Calculated properties

According to r²SCAN+rVV10 with HSE06 band edges, I on Te's site in rock-salt SrTe [Fm-3m] (in the growth that favours it most) has a formation energy with Fermi level in mid gap of -1.19 eV.
According to r²SCAN with HSE06 band edges, a substitutional C impurity at the P site in Be1 Mg1 P4 Sn2 [I4̄] (growth conditions most conducive to defect formation) (remark: further charges may be stable) has a formation energy with Fermi level in mid gap of 2.53 eV.
At the r²SCAN+rVV10 with HSE06 band edges level, a Te-on-Cd antisite in Cd3 S2 Te1 [Fdd2] (16b site (0.02, 0.08, 0.51), under growth conditions most favorable to the defect) shows a formation energy with Fermi level in mid gap of 1.73 eV.
At the r²SCAN+rVV10 with HSE06 band edges level, interstitial H in Ba2MgAs2 [Cmc21] (in the growth that favours it most) shows a formation energy with Fermi level in mid gap of 1.16 eV.
According to r²SCAN+rVV10 with HSE06 band edges, a vacancy on the Ag sublattice in Ag1 Cd1 Cu1 Si1 Te4 [I4̄] (growth conditions most conducive to defect formation) has a formation energy with Fermi level in mid gap of -0.07 eV.
At the r²SCAN with HSE06 band edges level, N on O's site in Sr4O(SeO3)Se2 [Pm] (site 2c at 0.18 0.14 0.36, in the growth that favours it most) (remark: further charges may be stable) shows a formation energy with Fermi level in mid gap of 2.34 eV.
At the r²SCAN with HSE06 band edges level, a substitutional F impurity at the O site in double perovskite La₂ZnTiO₆ (Wyckoff position 4e (0.34, 0.22, 0.04), at the chemical potential limit most favorable to the defect) (remark: further charges may be stable) shows a formation energy with Fermi level in mid gap of 0.07 eV.
At the r²SCAN+rVV10 with HSE06 band edges level, a substitutional Te impurity at the Br site in As3 Br1 Hg2 [C2/c] (growth conditions most conducive to defect formation) shows a formation energy with Fermi level in mid gap of 0.77 eV.
According to r²SCAN+rVV10 with HSE06 band edges, a substitutional F impurity at the Se site in Ag2 Cd1 Se2 Si1 Te2 [C2] (growth conditions most conducive to defect formation) (remark: further charges may be stable) has a formation energy with Fermi level in mid gap of 1.34 eV.
At the r²SCAN+rVV10 with HSE06 band edges level, a Te-on-Ga antisite in Cl1 Ga1 Te1 [Pnnm] (growth conditions most conducive to defect formation) (remark: further charges may be stable) shows a formation energy with Fermi level in mid gap of 2.02 eV.
At the r²SCAN+rVV10 with HSE06 band edges level, a vacancy on the Se sublattice in ordered Mg₀.₂Hg₀.₄Cd₀.₄Se [I4̄m2] (2c site (0, 0.5, 0.25), most favorable growth conditions for this defect) shows a formation energy with Fermi level in mid gap of 0.76 eV.
At the r²SCAN with HSE06 band edges level, N on O's site in Bi10O12(SeO4)3 [C2] (site 4c at 0.17 0.74 0.97, in equilibrium with the phases into which the crystal would decompose) shows a formation energy with Fermi level in mid gap of 3.99 eV.
According to r²SCAN+rVV10 with HSE06 band edges, a substitutional N impurity at the Te site in Ba1 Cu1 Te3 Y1 [Cmcm] (4c site (0, 0.93, 0.25), most favorable growth conditions for this defect) has a formation energy with Fermi level in mid gap of 2.15 eV.
At the r²SCAN+rVV10 with HSE06 band edges level, a Ca-on-Sr antisite in Ca2 Sr1 Te3 [Immm] (growth conditions most conducive to defect formation) shows a formation energy with Fermi level in mid gap of -0.06 eV.
At the r²SCAN with HSE06 band edges level, a substitutional Si impurity at the Al site in chalcopyrite Ga₀.₅Al₀.₅P (growth conditions most conducive to defect formation) shows a formation energy with Fermi level in mid gap of 0.02 eV.
At the r²SCAN with HSE06 band edges level, C on Sb's site in half-Heusler ScPdSb [F-43m] (in the growth that favours it most) shows a formation energy with Fermi level in mid gap of 4.20 eV.